DFT results

Zr4MnPd3 in P4/mmm; r2SCAN; mean combined spin moment of each Mn atom and the polarization it induces: 2.35 μ_B
Cl4 Cr1 Cs2 in I4/mmm; r2SCAN; mean combined spin moment of each Cr atom and the polarization it induces: 4 μ_B
C$_{2}$H$_{7}$CuNO$_{6}$P$_{2}$ in P2$_{1}$/c; r2SCAN+rVV10; mean combined spin moment of each Cu atom and the polarization it induces: 1 μ_B
Mg6 O8 V1 Zn1 in P4/mmm; r2SCAN; mean combined spin moment of each V atom and the polarization it induces: 2.93 μ_B
AlCrTaO6 in P42nm; r2SCAN+U; mean combined spin moment of each Cr atom and the polarization it induces: 2 μ_B
orthorhombic perovskite CaRuO$_{3}$; r2SCAN; mean combined spin moment of each Ru atom and the polarization it induces: 1.99 μ_B
CrCo2Ru in P4/mmm; r2SCAN; mean combined spin moment of each Cr atom and the polarization it induces: 2.38 μ_B; mean combined spin moment of each Co atom and the polarization it induces: 1.97 μ_B
Cs1 O8 Os2 Rb1 in C2/m; r2SCAN+rVV10; mean combined spin moment of each Os atom and the polarization it induces: 1 μ_B
Bi1 Gd1 O3 in R$\bar{3}$; r2SCAN; mean combined spin moment of each Gd atom and the polarization it induces: 7 μ_B
Ba1 Cu3 O12 Rh4 in Im$\bar{3}$; r2SCAN; mean combined spin moment of each Cu atom and the polarization it induces: 0.55 μ_B; mean combined spin moment of each Rh atom and the polarization it induces: 0.70 μ_B
BaRhF6 in R-3; r2SCAN; mean combined spin moment of each Rh atom and the polarization it induces: 1 μ_B
CaCr(CO3)2 in P-1; r2SCAN+U; mean combined spin moment of each Cr atom and the polarization it induces: 4 μ_B